crystal  symmetry  system  method  ¹¹B quadrupolar coupling constant C_Q [MHz]  net spin within the atom's Voronoi cell [electrons]
cubic BN  F4̄3m  pair made of a B vacancy and an O substitutional on N (VB–ON), charge 0, spin 1, about C3v symmetry, nucleus: B with 4 N at 1.56 Å, 2.88 Å from the atom with the most spin, mean of 6 alike  r2SCAN on HSE06 geometries  -0.04  -0.002